| Formula | Symmetry | Functional | Mean distance from the Co site to its 12 nearest neighbours [Å] |
|---|---|---|---|
| Co2Rh3Pt2 | C2/m, monoclinic | DFT (r2SCAN) | 2.664 |